First-principles data

Compound; Space group; System; Theory; Result
Ta-Nb-Pt compound TaNbPt; #129; -; SevenNet-l3i5 (machine-learned potential); atomic volume 17.5 A^3/atom
Sc-Ir-Co-Au compound Sc4IrCoAu2; #166; -; DFT (PBEsol); "density of states within about 0.2 eV of the Fermi energy 0.644 states/eV per atom; spin polarization near the Fermi level -2.30 %; largest atomic spin magnetic moment 0.763 Bohr magnetons"
Ga5AsSe4; Immm; -; HSE06 hybrid DFT; calculated band gap E_g 0.00 eV
InAg2SbSe4; #42; -; HSE06 hybrid DFT; "volumetric mass density 5.619 g/cm³; mean nearest-neighbour (NN) spacing 2.616 angstrom"
Y3Co3Ge (yttrium cobalt germanide); #63; -; MACE-MPA-0 (machine-learned potential); "isotropic shear modulus μ (Hill approximation) 36.29 GPa; polycrystalline Young's modulus (Hill) 95.53 GPa; VRH Poisson's ratio 0.316; isotropic aggregate V_P 4.554 km s⁻¹; v_t (polycrystal) 2.361 km s⁻¹; θ_D^el 295.9 K"
Sc-Hf-Co compound ScHf3Co8; #160; -; MACE-MPA-0 (machine-learned potential); incompressibility 171 GPa
VAg8; I4/mmm; spins ferromagnetic; DFT-LDA; "density of states within about 0.4 eV of the Fermi energy 0.655 states/eV per atom; spin polarization near the Fermi level 42.64 %; largest atomic spin magnetic moment 2.389 Bohr magnetons"
Li2RbBrCl2; #71; ε_[010] = +1.6%, uniaxial; r2SCAN meta-GGA; "total energy per atom referenced to zero strain 0.432 meV per atom; uniaxial normal stress (compression negative) 0.352 GPa"